Calculated properties

Crystal	Case	Method	Remark	Reaction threshold energy from thermochemistry at 0 K [eV]
the gas-phase ion-pair formation e⁻ + Co(CO)2(NO)(thf) → Co(CO)2(NO)⁻ + THF⁺ + e⁻	thf: tetrahydrofuran	PBE0-D3(BJ)//ωB97X-D3(BJ)	not checked against measurements	8.02
gas-phase dissociative ionization e⁻ + Mg(NHMe)(NEtMe) → Mg(NEtMe)⁺ (rearranged) + NHMe + 2 e⁻	-	CCSD(T)//ωB97X-D3(BJ)	not checked against measurements	9.86
electron-impact cracking of MgCl(NiPr2) gas to MgCl⁺ + NiPr2 + 2e⁻	-	ωB97M-V//ωB97X-D3(BJ)	not checked against measurements	10.75
electron-impact dissociative ionization of gaseous TiCl3(hfac) to neutral TiCl3 and a rearranged hfac⁺ cation, with 2 electrons leaving	hfac: hexafluoroacetylacetonato	B2GP-PLYP-D3(BJ)//ωB97X-D3(BJ)	not checked against measurements	14.09
gas-phase dissociative ionization e⁻ + C5Me5H → C10H15⁺ (SMILES [CH2]C1=C(C)C(C)C(C)=C1C) + H + 2 e⁻	parent molecule: pentamethylcyclopentadiene	CCSD(T)//ωB97X-D3(BJ)	-	10.39
gas-phase dissociative electron attachment e⁻ + PtCpMe3 → PtCpMe2 + CH3⁻	-	PBE0-D3(BJ)//ωB97X-D3(BJ)	not checked against measurements	2.24
gas-phase ion-pair formation e⁻ + Me2S2 → SMe⁺ (rearranged) + SMe⁻ + e⁻	parent molecule: dimethyl disulfide	CCSD(T)//ωB97X-D3(BJ)	not checked against measurements	8.76
the gas-phase dissociative ionization e⁻ + BCpMe2 → BCpMe + CH3⁺ + 2 e⁻	-	CCSD(T)//ωB97X-D3(BJ)	not checked against measurements	13.97
gas-phase dissociative electron attachment e⁻ + La(vinyl)3 → La(vinyl)2 + C2H3⁻	-	r²SCAN-D4//ωB97X-D3(BJ)	not checked against measurements	2.61
gas-phase dissociative ionization e⁻ + InCl2(iPr-amd) → InCl2⁺ + iPr-amd + 2 e⁻	iPr-amd: N,N'-diisopropylacetamidinato	B2GP-PLYP-D3(BJ)//ωB97X-D3(BJ)	not checked against measurements	11.99
gas-phase dissociative ionization e⁻ + MgCl(OtBu) → Mg(OtBu)⁺ (rearranged) + Cl + 2 e⁻	-	CCSD(T)//ωB97X-D3(BJ)	not checked against measurements	11.87
gas-phase ion-pair formation e⁻ + Te(NMe2)(OH) → Te(OH)⁻ + NMe2⁺ (rearranged) + e⁻	-	r²SCAN-D4//ωB97X-D3(BJ)	not checked against measurements	6.03